Simulation summary

Compound  Symmetry  Method  Refractive index at 589 nm (at 34° from c)  Refractive index at 589 nm (along b)  Refractive index at 589 nm (at 15° from a)
monoclinic K2BaThS4  P2/m  r2SCAN+rVV10 shifted to the HSE06 gap  2.10  2.22  2.25